Computed values

WC predicts that Al₂PSb [P4̄m2, no. 115] (-0.75% uniaxial strain along [001]) has an electron effective mass m* of 0.20 mₑ.
LDA (VWN) predicts that O3-NaCoO₂ [R3̄m, no. 166] (+1% biaxial strain in the (0001) plane) has an electron effective mass m* of 1.09 mₑ.
LDA+SOC gives NaN₃ [R3̄m, no. 166] an electron effective mass m* of 1.43 mₑ.
r²SCAN gives BeZnS2 [P3m1] (+3% uniaxial strain along [0001], other dimensions held) (remark: doubtful) an electron effective mass m* of 0.51 mₑ.
PW91 gives cubic BaSnO₃ [Pm3̄m, no. 221] (at 20 GPa) an electron effective mass m* of 0.23 mₑ. Experiment gives BaSnO3 (Pm-3m) an electron mass of 0.4 m_e (film, 298 K, La-doped, epitaxial on (001) SrTiO3, from thermopower vs carrier density).
GLLB-SC gives GaAlN₂ [P3m1, no. 156] (on the lattice of InAlN2) an electron effective mass m* of 0.19 mₑ.
PBEsol predicts that ScGaAlN3 [P3m1] (on the lattice of ScInAlN3) has an electron effective mass m* of 0.46 mₑ.
rSCAN gives perovskite CsCdF₃ (+2% biaxial strain in the (001) plane) an electron effective mass m* of 0.42 mₑ.